Calculated properties

magnesium zinc oxide (MgZnO2) (Cm, #8), (010) in-plane biaxial strain of +0.5% by PBEsol -> maximum first-shell bond length around zinc 2.001 Å, out-of-plane strain normal to (010) -0.527 %